Calculated properties

We ran PBEsol ΔSCF on HSE06 geometries on a Si atom (bonded to 3 O at 1.60 to 1.66 Å and 1 C at 1.91 Å; 4.6 Å from the defect's centre; 0.8 Å into the amorphous SiO2 from the interface) at interstitial H (charge +1; at the interface) in a stack of N-incorporated SiO2 on 4H-SiC(11-20) (remark: atoms' shifts narrowly missed their lab check; one small model of the interface; the frozen core made Si's shifts 12% too large in test molecules) and found that its Si 2p core-level shift relative to the same atom in the defect-free structure is 0.42 eV, its initial-state part of the defect-induced Si 2p BE shift (same atom, with vs. without the defect) is 0.43 eV and its screening part of the defect-induced Si 2p core-level shift (same atom, with vs. without the defect) is -0.01 eV.

When gaseous GeO(OH)2 (name: dihydroxooxogermanium) is calculated with G0W0@ωB97X-D3(BJ)//ωB97X-D3(BJ), the BE of occupied level 1 (levels counted from the highest, degeneracies grouped) is 11.0 eV, the BE of occupied level 2 (levels counted from the highest, degeneracies grouped) is 12.7 eV, the BE of occupied level 3 (levels counted from the highest, degeneracies grouped) is 13.2 eV, the BE of occupied level 4 (levels counted from the highest, degeneracies grouped) is 14.3 eV, the BE of occupied level 5 (levels counted from the highest, degeneracies grouped) is 14.7 eV and the BE of occupied level 6 (levels counted from the highest, degeneracies grouped) is 15.9 eV.